Computed values

## Mn$_{2}$NAs [P-6m2, no. 187]
RPBE results
net spin moment: 0.88 Bohr magnetons per atom

## CaLaNi$_{2}$S$_{6}$ [Fm-3m, no. 225]
PBEsol results
calculated density: 4.530 g/cm^3
average nearest-neighbor distance: 2.423 Å
unit-cell edge length a: 8.949 Å
mean bond length between the S site and its 2 nearest neighbours: 2.237 Å

## HfTiNbN$_{3}$ [Imm2, no. 44]
PBE results
volume: 10.7 Å3/atom

## TiTaCSi [R3m]
PBEsol results
volume: 13.3 Å3/atom